DFT results

Formula; Space group; Case; Method; Remark; Result; lab value
Sc2Pd2Ge; C2/c; -; r²SCAN; -; enthalpy of formation -0.93 eV per atom; -
TiMn2Sb; Fm-3m; substitutional Bi on the Sb site, 1 in every 8 substituted; PBEsol+DMFT; -; "maximum long-time d-shell magnetic moment in the paramagnetic phase 0.514 Bohr magnetons; maximum instantaneous local moment of a d shell 1.969 Bohr magnetons"; -
Mn2HfSnO6; R3; substitutional In on the Mn site (6-fold site), 1 in every 8 substituted; HSE06; doubtful: it includes the strain energy of another functional's geometry; ΔE_sub 3.15 eV; -
La2Ag3GaAl4; P-4m2; neutral Al vacancy (site 3 of 3), calculated in a cell of 30 atoms; r²SCAN; -; DOS within ~0.4 eV of EF 0.509 states/eV per atom; -
Ca2Pt3NiSi4; P-4m2; neutral Si interstitial, 30-atom cell; r²SCAN; -; DOS within ~0.4 eV of EF 0.379 states/eV per atom; -
tetragonal perovskite SrSnO3; -; -; PBEsol; -; calculated E_gap 1.82 eV; SrSnO3 (orthorhombic perovskite, Pnma): band gap = 4.27 eV (indirect)
Ta2Pd9Zn; P4/mmm; -; HSE06; -; DOS within ~0.4 eV of EF 0.308 states/eV per atom; -
WPt9In2; P4/mmm; neutral Pt-on-In antisite, 24-atom cell; r2SCAN+SOC; -; DOS within ~0.4 eV of EF 0.643 states/eV per atom; -